Calculated properties

zirconium nitride in Fm-3m (under uniaxial compression along [110], all other stress components relaxed) was studied in r2SCAN meta-GGA, where its relative volume change at 0.8% compressive strain equals -0.4 %, its relative volume change at 2% compressive strain equals -0.9 %, its relative volume change at 4% compressive strain equals -1.8 %, its relative volume change at 6% compressive strain equals -2.8 %, its relative volume change at 8% compressive strain equals -3.9 % and its relative volume change at 10% compressive strain equals -5.0 %.

Hf_i migration in anatase titanium dioxide (path: the lowest for long-range travel, charge +4) was studied in r2SCAN meta-GGA (remark: not checked against measurements), where its migration energy Em at ΔV/V0 = -1.5% (hydrostatic) equals 1.983 eV, its migration energy Em at ΔV/V0 = +1.5% (hydrostatic) equals 2.073 eV, its migration energy at -2% biaxial strain in the (001) plane equals 1.954 eV, its migration energy at +2% biaxial strain in the (001) plane equals 2.071 eV, its diffusion barrier for the most favourable orientation under uniaxial [100] loading, strain -1% equals 1.902 eV and its diffusion barrier for the most favourable orientation under uniaxial [100] loading, strain +1% equals 1.942 eV.

Within r²SCAN+rVV10, a Br atom (bonded to 3 Mo of the surface) of adsorbed atomic Br on clean Mo(110) (adsorbate coverage of 0.89 per nm²) is found to have a closest Br–Mo contact distance to the surface of 2.65 Å, a maximum Br–Mo bond distance to the substrate of 2.70 Å and a Δz above the uppermost heavy atom of the adsorbate-free surface of 2.1 Å.

An I_As center in cubic boron arsenide in F-43m was studied in HSE06 hybrid DFT, where its free-to-bound emission linewidth at 300 K (hole capture in charge state +1) equals 0.32 eV.

The Hf_La–Si_La complex in hexagonal lanthana in P-3m1 (charge +2, at a 4-fold site of O, C1 but nearly Cs symmetry, local vibrational mode: the 3rd highest of 4 found about its light atoms, mainly a stretch of O-Si) was studied in RPBE at r²SCAN's lattice (remark: its lab check passed, but had no case like this), where its mode frequency (harmonic) equals 788 cm^-1.

Within rev-vdW-DF2, the band of the O-H stretch of hydrogen-bonded OH bonded to Sn (one mode per cell) at the reacting site after the step O-SnMe3* + H2O → O-SnMe2(OH)* + CH4 (earlier: SnMe4 binds at O-H and loses Me as CH4) on OH-terminated amorphous InGaZnO4 (6.9 OH nm⁻²) (lateral cell size 1.2 nm²) (remark: not checked against measurements; one small patch, and a learned potential made the glass; the product may have lower forms) is found to have a surface-normal component of the infrared intensity per cell of 12 km/mol.

Within BEEF-vdW on rescaled rev-vdW-DF2 geometries, Sc in place of one Mo atom 1.2 Å below the Si-terminated hexagonal MoSi2(10-11) surface (remark: the same calculation in rev-vdW-DF2 missed its lab check on pure metals) is found to have a Sc_Mo defect formation energy with chemical potentials from solid Sc and solid Mo of -0.27 eV and an energy of segregation from the corresponding site 4.6 Å deep to this site (negative if favorable) of -0.85 eV.

Vacancy-mediated niobium diffusion in rhenium in P6_3/mmc (on the Re sublattice, in a pair with one Re vacancy) was studied in r2SCAN meta-GGA (remark: not checked against measurements), where its migration energy in the (001) plane equals 1.67 eV, its upper bound on the 3D migration barrier equals 1.83 eV, its maximum saddle-point energy of the dopant-moving jumps, with the lowest dopant–vacancy pair as zero equals 0.21 eV and its solute–vacancy binding energy (positive = attractive) equals 0.37 eV.

an MFM capacitor at V = 0 (film: Pca21 Hf0.5Zr0.5O2 (001), both electrodes: W (110)) (8 cation planes thick, ordered alloy, bcc W strained to fit the film, abrupt single-domain model, polarization counted from cubic fluorite, with Zr in place of all the outermost cations at its top interface, polarized away from the top interface) was studied in TASK on r²SCAN+rVV10 geometries (remark: the same calculation in HSE06 missed its lab check), where its Schottky barrier for electrons ΦBn (P away from the contact) equals 1.92 eV, its electron SBH at the interface on the head side of the polarization vector equals 2.41 eV, its Φp (P pointing away from the interface) equals 3.43 eV and its Φp (P pointing toward the interface) equals 2.95 eV.

An ordered monolayer of the alkyne C12H5F17 (R-C≡CH → RCC* + ½ H2, R = 1H,1H,2H,2H-perfluorodecyl) on clean Co(0001) (areal density 3.17 nm⁻², 1-molecule supercell) was studied in optB88-vdW on rev-vdW-DF2 geometries (remark: not checked against measurements; uncertain by about 0.2 μB), where its adsorption-induced change in the spin magnetic moment of the ferromagnetic slab equals -1.5 μB per molecule.

P in-diffusion at Rh(211) (stepped surface) (1.4 P/nm², surface → subsurface (2.15–4.3 Å), most stable sites) was studied in RPBE on rescaled rev-vdW-DF2 geometries (remark: not checked against measurements; a lower route may have been missed), where its effective barrier for the overall process, ZPE not included equals 3.60 eV.

Within PBEsol ΔSCF on r²SCAN+rVV10 geometries, an O atom (in C5H12CuNO; bonded to C and Cu) of the adsorbed product of the step Si-H* + Cu(dmap)2 → Si-Cu(dmap)* + Hdmap (dmap = 1-dimethylamino-2-propoxo) on Si(100)-(2×1) with two H atoms per dimer, one at each end (adsorbate coverage of 0.85 per nm²) (remark: its lab check passed, but had no case like this; the product may have lower forms) is found to have an O 1s core ionization energy (relative to the vacuum level of the surface with no adsorbate, calibrated using one experimental peak) of 534.41 eV.

V_O + F near the interface of a-HfO2 on a-Al2O3 (a-HfO2 side of interface 1, d = 5.5 Å) was studied in r2SCAN meta-GGA (remark: one site in one model; a lower structure may be missing; includes a wider rearrangement of the stack; not checked against measurements), where its dissociation energy for release of a free F atom, EF = E_VBM of a-HfO2 equals 3.51 eV and its fluorine binding energy (positive when bound, relative to the free atom) for a midgap Fermi level in amorphous HfO2 equals 5.73 eV.

Within B2GP-PLYP-D3(BJ)//ωB97X-D3(BJ), the gas-phase ion-pair formation e⁻ + TiH(vinyl)3 → Ti(vinyl)3⁺ + H⁻ + e⁻ (remark: not checked against measurements) is found to have a thermochemical threshold at 0 K of 8.04 eV.

A step kink (step edge ∥ [1-11]) on the (110) surface of ruthenium aluminide in Pm-3m (non-reconstructed vicinal (6 5 -2), kinks 8.6 Å apart, terraces 8.0 Å wide, Al-poor kink (ΔN_Al = −0.5 vs. crystal plus terraces), Al site with CN = 11 (cutoff 3.09 Å)) was studied in DFT (PBEsol), where its atomic shift from the bulk-truncated position perpendicular to the vicinal plane (positive toward the vacuum) equals 0.00 Å and its mean bond-length relaxation (d − d_bulk)/d_bulk equals -0.2 %.

EtSH adsorbed on amorphous Ta2O5 with 4.7 OH per nm² (0.79 intact molecules per nm²) was studied in r²SCAN+rVV10 (remark: one small patch, and a learned potential made the glass; the surface is metastable, as it has a lower form), where its E_def,surf equals 0.20 eV, its distortion energy of the adsorbate, E_dist,ads equals 0.03 eV, its interaction energy of the deformed adsorbate and surface equals -1.14 eV and its non-local van der Waals contribution to the adsorption energy equals -0.37 eV.

The band of the symmetric Mo-Cl stretch of Cl bonded to Mo (mixed with the motion of the slab's own bonds; one mode per cell) at the reacting site before the step O-MoCl4* + H2O → O-MoCl3(OH)* + HCl (earlier: MoCl5 binds at O-H and loses Cl as HCl) on hydroxyl-terminated α-Al2O3(0001) (15.3 μ-OH/nm²) (lateral cell size 1.4 nm²) was studied in r²SCAN+rVV10 (remark: such values missed their lab check in r2SCAN+rVV10; less sure, as it couples to atoms that were held), where its harmonic normal-mode frequency equals 358 cm^-1 and its ω_harm (D in place of H) equals 354 cm^-1.

Within r²SCAN ΔSCF on r²SCAN+rVV10 geometries, a C atom (in C9H15Pt; bonded to 3 C and Pt) of the adsorbed product of the step Pt(MeCp)Me3 → C9H15Pt* + H* (Pt(MeCp)Me3 dissociates at a C-H bond of the ring's methyl) on clean Pt(111) (adsorbate coverage of 0.94 per nm²) (remark: its lab check passed, but had no case like this; the program warned about the relaxation's electronic state; the product may have lower forms) is found to have a C 1s core-level binding energy (CLBE, Fermi-level reference, aligned to one measured peak) of 284.60 eV.

The Ta_Hf–Y_Hf complex in m-hafnia (charge -1, spin 1/2, about C1 symmetry, nucleus: O with 1 Ta at 2.03 Å and 2 Hf at 2.07 to 2.12 Å, 2.03 Å from the atom with the most spin) was studied in HSE06 hybrid DFT, where its isotropic hyperfine parameter a for ¹⁷O equals 4.06 MHz, its ¹⁷O anisotropic hfi parameter (A∥ − a)/2 equals -3.33 MHz, its ¹⁷O quadrupolar coupling constant CQ equals -1.69 MHz, its η equals 0.87, its net spin within the atom's Voronoi cell equals 0.035 electrons and its Ns↑ − Ns↓ in the atom's PAW sphere equals -0.001 electrons.

aqueous Si-O scission with HF2⁻ as the etching species (SiF3-OSiH3 cluster for SiO2) (+1 explicit H₂O, etchant 1 mol/L, alternative associative pathway (not the lowest-barrier one found)) was studied in DLPNO-CCSD(T)/CBS//B3LYP-D4 plus ωB97M-V/SMD solvation (remark: this method missed its lab check; rough, as a constrained structure stands in for a saddle; with so few waters the barrier may be far off), where its overall free-energy barrier ΔG‡ (25 °C, largest climb from the reactants or any earlier minimum) equals 41.4 kJ/mol.

Within r²SCAN+rVV10//rev-vdW-DF2, solid Li(C17H35N4) (C17H35N4 has SMILES CCN(CC)CCN=C(C)C=C(C)[N-]CCN(CC)CC) (molecular solid, P-1, 4 f.u. per primitive cell) (remark: the same calculation in rev-vdW-DF2 missed its lab check on differences between like compounds) is found to have a static-lattice sublimation energy of 139.8 kJ/mol and a molar enthalpy of sublimation at T = 298 K, taken as the electronic sublimation energy minus 2RT of 134.9 kJ/mol.

A Cl_O center in cubic yttria in Ia-3 (charge 0, spin 1/2, about C1 symmetry, nucleus: Y with 6 O at 2.27 to 2.34 Å, 3.62 Å from the atom with the most spin) was studied in PBEsol on HSE06 geometries (remark: hardly checked against measurements for such a metal; the orbital term is left out, and may be large; the isotropic part lacks core polarization), where its ⁸⁹Y isotropic hyperfine coupling constant equals -28.2 MHz and its axial component b of the ⁸⁹Y hyperfine tensor (where A∥ = a + 2b) equals -1.32 MHz.

Within r2SCAN meta-GGA, an O atom (bonded to 1 In and 3 Zn; 3.55 Å from the defect) at an O vacancy (charge 0; the missing O was bonded to 2 In and 1 Zn; nearest metals Zn at 1.2 Å, In at 1.9 Å, In at 2.1 Å, Zn at 3.2 Å and Zn at 3.4 Å) in indium zinc oxide (amorphous, 1 In per 3 Zn) (remark: such values missed their lab check; a learned potential made the glass; the sign means little, as η is near 1) is found to have a ¹⁷O C_Q of -2.02 MHz and a quadrupole asymmetry parameter η of 1.

Within r²SCAN+rVV10 on rescaled r²SCAN geometries, the V_Mo–N complex in trimolybdenum silicide in Pm-3n (N coordination: 1 Si + 3 Mo) (remark: not checked against measurements) is found to have a ZPE-uncorrected E_bind(N_i–vacancy) with attraction taken as positive of 1.83 eV and an energy released when the vacancy captures an interstitial N atom (positive if exothermic, with r²SCAN zero-point correction) of 1.87 eV.